{"compound": "NiCu2Zn", "space_group": "P4/mmm", "system": "+1% biaxial strain in the (001) plane", "method": "DFT-PBEsol", "density of states within about 0.2 eV of the Fermi level [states/eV per atom]": 0.281, "mean Fermi velocity [10⁵ m/s]": 6.462, "energy relative to the unstrained cell [meV/atom]": 1.315, "mean in-plane stress, positive in tension [GPa]": 1.860}
{"compound": "YErV2O8", "space_group": "I-4", "system": "-1.5% biaxial strain in the (001) plane", "method": "DFT-PBEsol", "lattice constant a [Å]": 4.930, "lattice constant c [Å]": 11.23, "density [g/cm³]": 5.912, "mean distance to the nearest neighbour [Å]": 1.818, "shortest distance from Er to its first shell of neighbours [Å]": 2.299, "longest distance from Er to its first shell of neighbours [Å]": 2.356}
{"compound": "Ge₃Si₃P₄As₂", "system": "atomically thin sheet, biaxial in-plane strain ε = +2%", "method": "PET-OMat-S+D3(BJ) (machine-learned potential)", "energy relative to the unstrained cell [meV/atom]": 7.222, "mean in-plane stress, positive in tension [N/m]": 1.715}
{"compound": "Ag₃Cu₃In₂", "space_group": "#6", "method": "DFT (LDA)", "remark": "doubtful: it includes the strain energy of another functional's geometry", "formation energy [eV/atom]": 0.06}
{"compound": "TiMoS₄", "space_group": "#8", "method": "r2SCAN+D3(BJ)", "formation energy [eV/atom]": -1.15}
{"compound": "tiemannite (HgSe)", "method": "DFT (LDA)", "bulk modulus [GPa]": 57, "observed": "bulk modulus = 50 GPa (zincblende)"}
{"compound": "GaAl₅PAs₅", "space_group": "#8", "method": "r2SCAN+D4", "volume [Å³/atom]": 22.2}
{"compound": "ordered W₀.₅Mo₀.₅", "space_group": "#25", "system": "under uniaxial strain of +2.4% in the [010] direction", "method": "DFT-PBEsol", "density of states within about 0.2 eV of the Fermi level [states/eV per atom]": 0.534, "uniaxial stress, positive in tension [GPa]": 8.230}
{"compound": "MnFe₂Co₂", "space_group": "#69", "system": "-3% (001) biaxial strain", "method": "MEAM (force field)", "volume [Å³/atom]": 11.1}
{"compound": "wurtzite CdSe", "space_group": "P63mc", "system": "-1.6% biaxial strain in the (0001) plane", "method": "DFT-PBEsol", "remark": "without LO-TO splitting", "highest zone-center phonon frequency [cm-1]": 188}
{"compound": "InF₃", "space_group": "#221", "system": "-1% (110) biaxial strain", "method": "DFT (LDA)", "energy relative to the unstrained cell [meV/atom]": 1.692, "mean in-plane stress, positive in tension [GPa]": -1.578}
{"compound": "La2YLuO6", "space_group": "P3m1", "system": "+0.5% uniaxial strain along [11-20]", "method": "revPBE", "calculated band gap [eV]": 3.41}